| Compound | Space group | Functional | Result |
|---|---|---|---|
| O6SrTa2 | Pnma | HSE06 (on a learned potential's structures, which DFT didn't relax again where its forces were small, with any size correction from that potential's own relaxations, and in HSE06's lattice) | HSE06 diffusion barrier for interstitial copper along the most favourable path 0.73 eV |
| ZrRhGe | Pnma | r2SCAN meta-GGA | bulk modulus B 178 GPa |